First-principles data

1. the reaction Al(C2H5)3* → Al(C2H5)2* + C2H5* on Al/Ni-terminated NiAl(110) precovered with 1.2 iPr-dad per nm², 1.64 nm² cell, iPr-dad: 1,4-diisopropyl-1,4-diazabutadiene: r2SCAN+rVV10//rev-vdW-DF2 (remark: the same calculation in rev-vdW-DF2 missed its lab check on clean surfaces' barriers; no saddle, and the path may rise further) maximum energy along the proposed reaction path, relative to the adsorbed reactant 0.20 eV, barrier along the proposed path, relative to the gas-phase reactant -1.28 eV
2. the reaction Al(CH3)2* → Al(CH3)* + CH3* on Al/Ru-terminated RuAl(110): r2SCAN+rVV10//rev-vdW-DF2 (remark: the same calculation in rev-vdW-DF2 missed its lab check; no saddle, as the path falls straight to the products; the slab's lower magnetic state isn't used) maximum energy along the proposed reaction path, relative to the adsorbed reactant 0.00 eV